DFT results

[CCSD(T)//ωB97X-D3(BJ)] the gas-phase insertion Si(CH3)3(N(CH3)2) + SiH2 → CH3N(CH3)Si(CH3)2SiH2CH3: reaction enthalpy at 298 K = -209.1 kJ/mol
[CCSD(T)//ωB97X-D3(BJ)] homogeneous gas reaction in which TaF5 and AlI3 swap ligands to yield TaF4I and AlFI2 (remark: not checked against measurements): reaction enthalpy at 298 K = 13.4 kJ/mol
[ωB97M-V//PBE0-D3(BJ)] gas-phase reaction Ti(iBu)(OMe)3 → TiH(OMe)3 + Me2C=CH2 (remark: not checked against measurements): reaction enthalpy at 298 K = 102.1 kJ/mol, Gibbs energy of reaction at 298 K and 1 bar = 51 kJ/mol, Gibbs energy of reaction at 500 K and 1 bar = 14 kJ/mol, Gibbs energy of reaction at 700 K and 1 bar = -22 kJ/mol
[PW6B95-D3(BJ)//ωB97X-D3(BJ)] the gas-phase oxidative addition Ir(MeCp) + Si2H6 → Ir(MeCp)(SiH3)2 (remark: the same calculation in ωB97M-V missed its lab check on transition metals' reaction enthalpies; strong spin-orbit coupling is left out): reaction enthalpy at 298 K = -352.1 kJ/mol
[ωB97M-V//ωB97X-D3(BJ)] SiH2Cl2 + SiH2 → SiH2ClSiH2Cl (insertion, gas phase): reaction enthalpy at 298 K = -208.0 kJ/mol, Gibbs energy of reaction at 100 °C and 1 bar = -150.6 kJ/mol, Gibbs energy of reaction at 200 °C and 1 bar = -134.6 kJ/mol, Gibbs energy of reaction at 300 °C and 1 bar = -118.7 kJ/mol, Gibbs energy of reaction at 400 °C and 1 bar = -102.8 kJ/mol
[ωB97M(2)//PBE0-D3(BJ)] gas-phase reaction WCl5 + H2 → WHCl4 + HCl (remark: not checked against measurements; spin-orbit coupling is treated only roughly): reaction enthalpy at 298 K = 80.3 kJ/mol
[PW6B95-D3(BJ)//ωB97X-D3(BJ)] gas-phase abstraction Pt(CH3)2(cod) + CH3 → Pt(cyclo[CH2CH2CHCHCH2CHCHCH])(CH3)2 + CH4, cod: 1,5-cyclooctadiene (remark: the same calculation in ωB97M-V missed its lab check on transition metals' reaction enthalpies): reaction enthalpy at 298 K = -76.0 kJ/mol
[optB88-vdW//PBE0-D3(BJ)] the gas-phase reaction SiCl3OCH3 → SiCl3O + CH3 (remark: not checked against measurements): reaction enthalpy at 298 K = 392.8 kJ/mol
[PW6B95-D3(BJ)//ωB97X-D3(BJ)] gas-phase protolysis Mo(CH2CHCH2)Cp(CO)2 + N2H4 → Mo(CH2CHCH2)(NH2NH)(CO)2 + CpH (remark: the same calculation in ωB97M-V missed its lab check on transition metals' reaction enthalpies): reaction enthalpy at 298 K = 142.3 kJ/mol
[ωB97M-V//PBE0-D3(BJ)] the gas-phase reaction V(nPr)4 → VH(nPr)3 + propene (remark: not checked against measurements): reaction enthalpy at 298 K = 120.3 kJ/mol, Gibbs energy of reaction at 298 K and 1 bar = 65 kJ/mol, Gibbs energy of reaction at 500 K and 1 bar = 25 kJ/mol, Gibbs energy of reaction at 700 K and 1 bar = -15 kJ/mol
[PW6B95-D3(BJ)//ωB97X-D3(BJ)] CrO2Cl2 + SiH2 → CrO2(SiH2Cl)Cl (insertion, gas phase) (remark: the same calculation in ωB97M-V missed its lab check on transition metals' reaction enthalpies; a species has a lower, rearranged form): reaction enthalpy at 298 K = -283.6 kJ/mol
[PBE0-D3(BJ)//ωB97X-D3(BJ)] protonolysis reaction RhCl3(g) + HI(g) → RhCl2I(g) + HCl(g) (remark: the same calculation in ωB97M-V missed its lab check on transition metals' reaction enthalpies; a ground state's spin is unsure): reaction enthalpy at 298 K = -72.9 kJ/mol